Calculated properties

According to r²SCAN+rVV10, HfO2 (Pca2₁) doped with Zr at 75% of the cation sublattice (no applied stress, one quasirandom Zr24Hf8O64 supercell, single-domain homogeneous reversal, Pbcm-mediated, O crossing from one side of the cation planes to the other) (remark: not checked against measurements) has a polarization reversal barrier of 138.3 meV per formula unit, a ΔE(reversed − initial), same dopant site occupancy of 0.0 meV per formula unit and a ½ΔP on switching, c-axis component of 66.9 μC/cm2.